First-principles data

[r2SCAN meta-GGA] RhPd₂PtSn₂ in Pmc2₁: single-crystal elastic constant C44 = 32.7 GPa, single-crystal elastic constant C55 = 55.6 GPa, single-crystal elastic constant C66 = 45.8 GPa
[r²SCAN+rVV10] CH₃OSCl in P2₁/c: E_form = -0.43 eV per atom
[r²SCAN+rVV10] YInSe3 in R3m: bulk modulus = 36 GPa
[r2SCAN meta-GGA] LaNbGe in P4/nmm: mean imaginary dielectric constant ε₂ due to interband transitions at wavelengths of 800 to 2500 nm = 18
[r2SCAN meta-GGA] Ba₂MgPt₂Sn₃ in Cm: electric field gradient Vzz at Mg = 2.69 ×10²¹ V/m², ηQ(Mg) = 0.19, magnitude of CQ(Mg) = 12.9 MHz, position of the highest-frequency peak in the magnesium NQR spectrum = 3.85 MHz
[r2SCAN meta-GGA] Y₄PdSeS₂ in P2/m: average net Bader charge per Y atom = 1.74 e, average net Bader charge per Pd atom = -2.01 e, average net Bader charge per Se atom = -1.59 e, average net Bader charge per S atom = -1.67 e
[r2SCAN meta-GGA] Zn2In2Ga3 in C2/m: single-crystal elastic constant C44 = 13.6 GPa, single-crystal elastic constant C55 = 17.2 GPa, single-crystal elastic constant C66 = 10.7 GPa, single-crystal elastic constant C15 = 1.1 GPa, single-crystal elastic constant C25 = 0.3 GPa, single-crystal elastic constant C35 = 6.3 GPa
[r²SCAN shifted to the HSE06 gap] NaAu(SO₄)₂ in P2₁/c: principal refractive index at 589 nm (axis nearly normal to the ab plane) = 1.62, index of refraction along b at a wavelength of 589 nm = 1.98, refractive index for 589 nm light polarised at an angle of 9° to the a-axis = 2.01
[r2SCAN meta-GGA] LaCuAu4In2 in R-3m: R at λ = 450 nm = 56 %, R at λ = 550 nm = 65 %, R at λ = 633 nm = 64 %, R at λ = 650 nm = 66 %
[r²SCAN+U] CoIn₂SnO₆ in R3: energy above the hull (EAH) = 26 meV/atom, density = 6.93 g/cm3, formation energy with SOC = -1.777 eV per atom
[r2SCAN meta-GGA] Mg₃Sn(CO₃)₄ in R32: calculated direct gap Eg,dir with spin-orbit coupling included = 4.18 eV
[r2SCAN meta-GGA] YMnC2 in Cmcm: magnetization = 0.45 T, spin polarization P at the Fermi energy = -30 %
[r2SCAN meta-GGA] SrAu₄Zn₂Al in R-3m: interband ε2 at 0.5 eV = 49, interband ε2 at 0.75 eV = 65, interband ε2 at 1 eV = 36, interband ε2 at 1.25 eV = 28, interband ε2 at 1.5 eV = 21, interband ε2 at 2 eV = 19
[r²SCAN+rVV10] CeNpBr₆ in C2/m: me* = 10.00 m0
[r2SCAN meta-GGA] NiRuAl₂ in P4/mmm (remark: metallic, and in good metals electrons carry most of the heat): κe at room temperature (Wiedemann–Franz, PBEsol) = 170 W/mK, B/G = 1.69, vl = 7.01 km/s, speed of sound (transverse waves) = 4.03 km/s, mean acoustic wave velocity = 4.47 km/s, Debye temperature TD = 573 K, minimal lattice thermal conductivity (k_min) = 1.5 W/mK
[HSE06 hybrid DFT] Cs₂MnBr₂Cl₄ in I4/mmm: calculated lowest direct bandgap = 1.68 eV